Computed values

Calculations on wurtzite AlN with B on 8.33% of the cation sites and Gd on 8.33% of the cation sites (stress-free, one quasi-random Al40B4Gd4N48 cell, uniform polarization reversal through the layered hexagonal structure) with r²SCAN (remark: not checked against measurements) yield an energy barrier to polarisation reversal, ΔEb of 295.7 meV per formula unit and a total energy change on polarization reversal with the dopant configuration frozen of -6.6 meV per formula unit. Calculations on the aqueous cleavage of the Ge-Ge bond of GeH(GeH3)(OH)-GeH3 (a cluster model of germanium) by water (helped by H3PO4) (3 further explicit waters, etchant at 1 mol/L, an alternative to the lowest path found, direct path with no adduct) with LC-ωPBE-D3(BJ)/SMD//B3LYP-D4 (remark: this method missed its lab check; the vibrations don't confirm a saddle; ωB97M-V's barriers for Ge and SiGe are far above those from measured etch rates) yield an activation free energy at 25 °C (largest rise from the reactants or any earlier minimum) of 164.6 kJ/mol. Calculations on a Zn atom (bonded to 4 O at 1.91 to 2.08 Å) (the higher in coupling of 2 such) in amorphous Ga-Zn-O with Ga:Zn = 1:5 (melt-quench model no. 4, without defects) with r2SCAN with semicore states (remark: such values missed their lab check; a learned potential made the glass) yield a nuclear quadrupole coupling constant C_Q of ⁶⁷Zn of 30.6 MHz. Calculations on a vacuum-separated ZrO2 (101) slab containing 6 cation planes and constructed from the tetragonal structure (space group P42/nmc) (clean slab co-doped (1 La_Zr, 1 F_O) per 45 Å² cell, dopants in the cation layer beneath the outermost one, indexed on a 3.6 × 3.6 × 5.2 Å cell) with r2SCAN+rVV10 (remark: not checked against measurements) yield an average bond-vector distortion on doping, cation layer 1 counted from the dopant side of 0.58 Å, an average bond-vector distortion on doping, cation layer 2 counted from the dopant side of 0.42 Å, an average bond-vector distortion on doping, cation layer 3 counted from the dopant side of 0.10 Å, an average bond-vector distortion on doping, cation layer 4 counted from the dopant side of 0.03 Å, an average bond-vector distortion on doping, cation layer 5 counted from the dopant side of 0.02 Å and an average bond-vector distortion on doping, cation layer 6 counted from the dopant side of 0.04 Å. With r2SCAN ΔSCF, we obtain for an In atom (with a share of the trapped electrons; neighbours O at 2.11, 2.13 and 2.18 Å; nearest metal Ga at 2.75 Å; 1.49 Å from the defect) at an O vacancy (charge 0; the missing O was bonded to 1 In and 2 Ga; nearest metals In at 1.5 Å, Ga at 1.8 Å, Ga at 2.5 Å, Ga at 3.0 Å and Ga at 3.6 Å) in amorphous In-Ga-O with In:Ga = 1:1 (remark: not checked against measurements; a learned potential made the glass) an EB(In 3d) − ⟨EB(In 3d, defect-free film)⟩ of -0.11 eV. Calculations on an antiparallel bilayer of CdCl2 midway between AbC AcB and AbC BaC stacking (sites lettered from the bottom, anions in capitals) with LDA (remark: not checked against measurements) yield a total energy minus that of the AbC AcB-stacked structure of 12.14 meV per unit cell and a van der Waals gap (distance between facing atomic planes) of 2.977 Å. With optB88-vdW//rev-vdW-DF2, we obtain for the reaction Cu(P(CH3)3)(acac)* → Cu(acac)* + P(CH3)3* on Al-terminated θ-CuAl2(001) precovered with 5.5 CH3 per nm² (1.83 nm² cell, acac: acetylacetonate) (remark: the same calculation in rev-vdW-DF2 missed its lab check on clean surfaces' barriers; the surface itself rearranges; the layer rearranges into a higher form than its reference, and a lower one may exist; it may split as it lands; the saddle has no imaginary mode on a rigid slab; further bonds break past the saddle) an ETS − EIS, with the adsorbed reactant as initial state of 1.61 eV. Calculations on the SiHCl2/NiSi(111) adsorption system (Ni/Si-terminated, 1.7 CH2CHCH2/nm² preadsorbed) (surface cell area 1.16 nm²) with RPBE//rev-vdW-DF2 (remark: the same calculation in rev-vdW-DF2 missed its lab check on clean surfaces) yield an E_form (ref. HCl(g), SiH4(g), H2(g)) of -1.85 eV and a ΔE_ads relative to the clean surface (positive = weaker adsorption) of 0.05 eV. Calculations on Be migration by the vacancy mechanism in NiAl (space group Pm-3m) (on Ni's site, paired with a vacancy of Ni) with optB86b-vdW on r2SCAN geometries (remark: the same calculation in r2SCAN missed its lab check; an upper bound) yield an activation energy of diffusion at a fixed vacancy concentration of 2.27 eV. Calculations on an O atom (neighbours Ga at 1.83 Å (which has 4 O), In at 2.19 Å (5 O), In at 2.21 Å (6 O), In at 2.58 Å (6 O)) in amorphous In-Ga-Zn-O (In:Ga:Zn = 2:1:1) (quenched sample no. 5, free of defects, convolved with a 1 eV broadening function, energies calibrated on the observed peak of ZnO) with LAK with a full core hole on r2SCAN geometries (remark: such values missed their lab check; a learned potential made the glass) yield a photon energy at which the O K-edge absorption cross section first reaches 0.25 Mb of 532.05 eV, a centre of gravity of the oxygen K-edge X-ray absorption spectrum over 528–548 eV of 538.18 eV, an O K-edge XANES peak energy (peak 1 of 3) of 533.6 eV, a hν at the 2nd of 3 O K-edge absorption maxima of 536.8 eV and an energy of the 3rd of 3 peaks in the O K-edge XAS spectrum of 542.4 eV. With PBEsol with a finer k-mesh on r2SCAN+rVV10 geometries, we obtain for a shorted FeCAP made of (001)-oriented Pca21 Hf0.5Zr0.5O2 and (100)-oriented, oxygen-terminated IrO2 electrodes (8 cation planes thick, ordered alloy, rutile IrO2 strained to fit the film, abrupt single-domain model, polarization counted from cubic fluorite, with 1 O added for each outermost cation at its top interface, polarized toward the top interface) (remark: the same calculation in HSE06 missed its lab check; carriers spilled into the film in r2SCAN+rVV10, so barriers and fields reflect a pinned band edge, not the interface) an electron barrier Φe at the interface with negative bound polarization charge of 3.19 eV, an electron barrier Φe at the interface with positive bound polarization charge of 4.50 eV, a hole barrier height for polarization directed away from the interface of 0.90 eV and a hole Schottky barrier height with polarization pointing toward the interface of -0.41 eV. With r²SCAN, we obtain for an O atom (bonded to 1 In and 3 Zn; 2.88 Å from the defect) at an O vacancy (charge +2; the missing O was bonded to 1 In and 3 Zn; nearest metals Zn at 2.3 Å, In at 2.3 Å, Zn at 2.6 Å, Zn at 2.7 Å and Zn at 2.7 Å) in amorphous In-Zn-O with In:Zn = 1:3 (remark: such values missed their lab check; a learned potential made the glass) an oxygen-17 quadrupolar coupling C_Q of 1.80 MHz and an EFG tensor asymmetry of 0.83. With r²SCAN, we obtain for Ni substituting for Al (NiAl) in B3 aluminum arsenide (energetically preferred configuration in each charge state) (remark: not checked against measurements) a (2-/-) level relative to the valence band maximum of 1.77 eV, a ∂(ε(-1/-2) − E_VBM)/∂P of 3 meV/GPa and a shift per unit pressure of the (-1/-2) trap depth measured from the conduction band edge, EC − ET of -23 meV/GPa. Calculations on Rh substituting for N (RhN) in diniobium nitride (space group No. 162) (most favorable crystallographically distinct site) with PBEsol on r2SCAN geometries (remark: not checked against measurements) yield a solution energy of Rh relative to bulk Rh and N2 of 6.82 eV. With PBEsol ΔSCF on r2SCAN+rVV10 geometries, we obtain for a C atom (bonded to O and 3 C; C-O 1.42 Å, C-C 1.53 Å) of intact adsorbed Hf(OtBu)4 on bare (110)-oriented molybdenum surface (at a coverage of 0.65/nm²) (remark: its lab check passed, but had no case like this; the hole is probably overscreened in this small cell; a charge-transfer final state, so the main line may lie higher) a C 1s core-level binding energy relative to EF (calibrated against one experimental peak) of 286.92 eV. With r2SCAN on HSE06 geometries, we obtain for Au substituting for Si (AuSi) in 3C-silicon carbide (3C polytype, charge -2, spin 1/2, about Cs symmetry, nucleus: Au with 4 C at 2.14 to 2.15 Å, part of the defect, 2.14 Å from the atom with the most spin) an integrated spin magnetization in the atom's Voronoi volume of 0.221 electrons. Calculations on a free-standing (001) film of 8 cation layers cut from polar orthorhombic (Pca21) Hf0.5Zr0.5O2 (polar axis c, Hf and Zr in alternate planes, with 1 × (OH⁻ added on the positive face and H⁺ added on the negative face) per 26 Å² cell) with r2SCAN+rVV10 (remark: not checked against measurements; rough, as the bare film leaves this phase) yield a H2O adsorption energy per pair of charges placed on the faces, relative to the clean slab (negative if exothermic) of -1.041 eV. With HSE06, we obtain for an As dangling bond backed by one As atom, one Ga atom and one In atom near the Al2O3 interface with the As-terminated (001) face of In0.5Ga0.5As (1.4 Å into the In0.5Ga0.5As from interface 2, the lower As-terminated (001) face of In0.5Ga0.5As against Al2O3, total charge 0, reaction: As-H + H′2 → As-H′ + HH′) (remark: one path at one site in one model; an end point may not be fully relaxed; the path dips below its start; not checked against measurements) an EFS − EIS of 0.00 eV. Calculations on the gas-phase ligand-exchange reaction MoO2(CH3)Br + Al(CH3)3 → MoO2(CH3)2 + Al(CH3)2Br with ωB97M-V//ωB97X-D3(BJ) (remark: not checked against measurements; the saddle lies below the separated products; a lower saddle may exist) yield an enthalpy of activation at 298 K (singlet pathway, from separated reactants) of -49.6 kJ/mol. With BEEF-vdW on rev-vdW-DF2 geometries, we obtain for an ordered monolayer of the carboxylic acid C5H10O2 (R-COOH → RCOO* + ½ H2, R = butyl) on bare (111)-oriented rhodium surface (surface density 4.6 molecules per nm², 2 in each cell) (remark: not checked against measurements) a monolayer formation energy per molecule from the uncoated substrate and the vapor (negative values favorable) of -0.76 eV and a bare-substrate work function of 5.36 eV. Calculations on Na substituting for In (NaIn) in cubic indium oxide (C2 site of the In sublattice, net charge -2) with GGA-PBEsol yield a Na–O interatomic distance (2 closest O neighbours) of 2.24 Å, a longitudinal force constant ΦL(Na–O) for the 2 O atoms nearest to Na of 2.2 eV/Å², a distance from Na to each of its 3rd to 4th closest O neighbors of 2.36 Å, a k_stretch(Na–O) for the 3rd–4th nearest O of 1.0 eV/Å², a Na–O distance (5th to 6th nearest O atoms) of 2.40 Å and a k_stretch(Na–O) for the 5th–6th nearest O of 0.7 eV/Å². With r2SCAN molecular dynamics, we obtain for one impact of a neutral 25 eV Ar atom on OH/NH-terminated β-Si3N4(0001) (6.0 and 6.0 nm⁻², respectively) (incident along the normal, on a line that passes 1.51 Å from H 1.1 Å above the top and 0.44 Å from H 0.5 Å above the top, slab at 0 K) (remark: one trajectory, not a mean) a maximum recoil energy Er,max of N slab atoms of 7.57 eV, a maximum recoil energy Er,max of H slab atoms of 2.25 eV and a maximum recoil energy Er,max of O slab atoms of 0.90 eV. Calculations on Al on Hf's site next to Ta on Hf's site in monoclinic HfO2 (space group P21/c) (charge -1, spin 1/2, about C1 symmetry, nucleus: O with 1 Ta at 2.02 Å and 2 Hf at 2.09 to 2.12 Å, 2.02 Å from the atom with the most spin) with HSE06 yield a p-orbital spin population in the atom's PAW sphere of 0.001 electrons. Calculations on the gas-phase protolysis Ru(acac)2(CO)2 + HCOOH → Ru(HCOO)(acac)(CO)2 + Hacac (Hacac: acetylacetone (enol), acac: acetylacetonate) with ωB97M-V//ωB97X-D3(BJ) (remark: this method missed its lab check on transition metals' reaction enthalpies) yield a 298 K reaction enthalpy of 34.9 kJ/mol, a reaction free energy ΔG at 100 °C and 1 bar of 26.4 kJ/mol, a reaction free energy ΔG at 200 °C and 1 bar of 23.4 kJ/mol, a reaction free energy ΔG at 300 °C and 1 bar of 20.4 kJ/mol and a reaction free energy ΔG at 400 °C and 1 bar of 17.2 kJ/mol.